Calculated properties

Calculations on trigonal LaAg3Sb2 (space group P-3m1, #164) with DFT (r2SCAN) yield an a of 4.684 Å, a cell length c of 7.547 Å, a volumetric mass density of 8.176 g/cm³, a mean nearest-neighbour distance of 2.918 Å, a shortest La nearest-neighbour distance of 3.262 Å and a maximum distance from La to its first-shell neighbors of 3.262 Å. Calculations on rhombohedral Sc3FeO6 (space group R-3, #148) with DFT (r2SCAN) (remark: not the ground state) yield an a of 8.810 Å, a cell length c of 10.27 Å, a volumetric mass density of 4.138 g/cm³ and a mean nearest-neighbour distance of 2.026 Å.